Computed values

* surface reaction CH₃_ads → CH₂_ads + H_ads on Ti₅Si₃(0001), Si/Ti termination: r2SCAN+rVV10//rev-vdW-DF2 (remark: the same calculation in rev-vdW-DF2 missed its lab check; run without spin, with rev-vdW-DF2's change with spin added; the program warned about an electronic state) activation energy from the adsorbed reactant 1.12 eV
* elementary step cyclo[CH₂CH₂CH₂CH₂CH₂]* → cyclo[CH₂CH₂CH₂CH₂CH]* + H* on the Ir(100) surface: rev-vdW-DF2 C-H bond length in the transition state (breaking bond) 1.50 Å, absolute value of the transition-state imaginary frequency, frozen slab 808 cm^-1, net charge on the adsorbate at the saddle point (Bader partitioning) 0.08 e, zero-point energy correction to the forward activation energy -0.08 eV
* rutile GeO₂, Al–Si defect pair (Al_Ge–Si_Ge), charge 0, spin 1/2, about Cs symmetry, nucleus: O with 2 Ge at 1.85 to 1.87 Å and 1 Al at 1.91 Å, 2.7 Å from the atom with the most spin, mean of 2 alike: r2SCAN on HSE06 geometries ¹⁷O quadrupolar coupling constant CQ 6.32 MHz, Voronoi spin population of the atom 0.037 electrons
* Ir_3 on α-Al₂O₃(0001) with 15.3 μ-OH per nm² (hydroxylated surface), best structure from the search, no reaction with the substrate: PBEsol (remark: the same calculation in r2SCAN+rVV10 missed its lab check; the intact adatom is only metastable) −E_form per atom of the adsorbed cluster, relative to isolated adatoms (positive = stable) 2.44 eV, reaction energy for cluster(N) → cluster(N−1) + isolated adatom, all adsorbed 3.67 eV
* uncovered (110) face of molybdenum, N atom (bonded to 2 C and Mo, and to Mo of the surface; one of 2 alike) of intact adsorbed Mo(NtBu)2(NMe2)2, coverage 0.65 × 10¹⁴ cm⁻²: PBEsol ΔSCF on r2SCAN+rVV10 geometries (remark: its lab check passed, but had no case like this; at best metastable, as a reacted form is lower) binding energy of the N 1s photoemission line (zero at the Fermi level, calibrated using one measured line) 398.73 eV
* α-cristobalite SiO2(101) with 4.9 single silanols per nm², band of the Ga-O stretch of O bonded to Ga and Hf (mixed with the bend of OH bonded to Hf; the lower in wavenumber of 2 such; 2 modes per cell) at the reacting site after the step Hf-O-H* + GaMe3 → Hf-O-GaMe2* + CH4 (earlier: HfCl4 binds at O-H and loses Cl as HCl, then H2O replaces the grafted group's Cl with OH, releasing HCl (three times)), 1.6 nm² cell: rev-vdW-DF2 (remark: not checked against measurements; the product may have lower forms; less sure, as it couples to atoms that were held) infrared intensity per cell for polarization perpendicular to the surface 78 km/mol
* wurtzite GaN in P6₃mc, #186, interstitial Ir atom (Irᵢ), charge 0, spin 1/2, about Cs symmetry, nucleus: Ga with 4 N at 1.91 to 2.06 Å and 1 Ir at 2.43 Å, 2.43 Å from the atom with the most spin, mean of 2 alike: r2SCAN on HSE06 geometries (remark: the sign means little, as η is near 1) e²qQ/h for ⁶⁹Ga 26.8 MHz
* Pca2₁ HfO₂ with 6.25% La on cation sites, compensated by vacancies on 1.56% of O sites, (001) film, equibiaxial strain -1%, one SQS realization (Hf₃₀La₂O₆₃), lowest unconstrained path found for polarization switching in 32 f.u.: PBEsol (remark: not checked against measurements) switching barrier Eb 31.5 meV per formula unit
* TiSi₂(001) (Strukturbericht C54, clean surface), P atom (bonded to 3 Cl, and to Ti of the surface) of intact adsorbed PCl3, coverage 0.64 × 10¹⁴ cm⁻²: RPBE ΔSCF on r2SCAN+rVV10 geometries (remark: its lab check passed, but had no case like this; the thin slab distorts; the surface is metastable, as it has a lower form; at best metastable, as a reacted form is lower) binding energy of the P 2p3/2 photoemission line (zero at the Fermi level, calibrated using one measured line) 131.82 eV
* reaction Rh(acac)(cod)* → Rh(cyclo[CH2CH2CHCHCH2CHCHCH])(acac)* + H* on Rh(211) precovered with 5.6 CH3 per nm², 1.78 nm² cell, acac: acetylacetonate, cod: 1,5-cyclooctadiene: harmonic transition-state theory on RPBE//rev-vdW-DF2 (remark: may be too fast, as any rise to the separated fragments isn't counted; the reactant is unbound in this method, so this means little) log₁₀ of the forward rate constant kf (s⁻¹) at 200 °C -3.2, log₁₀ of the forward rate constant kf (s⁻¹) at 300 °C -0.5, log₁₀ of the forward rate constant kf (s⁻¹) at 400 °C 1.4
* Ga₇AlAs₈ in F4̄3m, #216, Ni incorporated on the Ga sublattice (Ni_Ga), ordered alloy, Wyckoff position 4a, coordinated by 4 As at an average distance of 2.46 Å: r2SCAN Bader charge of the Ni atom in charge state 0 0.37 e, Bader charge of the Ni atom in charge state -1 0.33 e, Bader charge of the Ni atom in charge state -2 0.19 e
* tetragonal SrTiO₃(001) exposing a bare TiO₂ surface plane, etch step CHF3(g) → CHF2 (on 1 O and 1 Ti) + F (on 1 Ti) (CHF3 breaking its C-F bond), 1.21 nm² supercell: rev-vdW-DF2//r2SCAN+rVV10 (remark: not checked against measurements) E(TS) − E(adsorbed state) 1.30 eV, ETS relative to the separated reactants 0.84 eV, transition-state energy relative to the final state, ETS − EFS 2.95 eV, overall barrier (largest rise from any state to a later one) 1.30 eV
* uncovered (100) face of copper, C atom (bonded to H, O and 2 C) of intact adsorbed iPrOH, coverage 0.99 × 10¹⁴ cm⁻²: r2SCAN on r2SCAN+rVV10 geometries Bader effective charge of carbon in the ground state 0.45 e, final-state partial charge on C from Bader analysis, including the charge of the core hole -0.64 e, increase in the adsorbate's Bader electron population with the core hole (an overestimate of the charge transfer) 0.43
* cubic GaSb, Sc incorporated on the Ga sublattice (Sc_Ga), charge 0, atom: Ga with 4 Sb at 2.64 to 2.66 Å, 4.4 Å from the defect: r2SCAN ground-state partial charge on gallium from Bader analysis 0.32 e, Δq_Bader(Ga) relative to the pristine bulk 0.01 e
* amorphous oxide of In and Zn in the atomic ratio 5:1, O atom (bonded to 3 In and 1 Zn at 2.05 to 2.30 Å), undefected host, quenched structure no. 7: HSE06 on r2SCAN geometries (remark: such values missed their lab check; a learned potential made the glass) ¹⁷O quadrupolar coupling constant C_Q -3.98 MHz
* amorphous In-Ga-Zn-O (In:Ga:Zn = 1:3:6), O atom (bonded to 2 Ga and 2 Zn; 3.06 Å from the defect) at an O vacancy with one H 3.6 Å away (charge -1; as H on metal; the missing O was bonded to 4 Zn; the metals nearest to the vacant site are Zn at 1.6 Å, In at 1.6 Å, Zn at 1.9 Å, Zn at 3.3 Å and Zn at 3.5 Å): LAK on r2SCAN geometries (remark: such values missed their lab check; a learned potential made the glass; metals trap two of the electrons, and in HSE06 such forms are almost never as stable as charge +1; the sign means little, as η is near 1) ¹⁷O quadrupolar coupling constant C_Q -3.18 MHz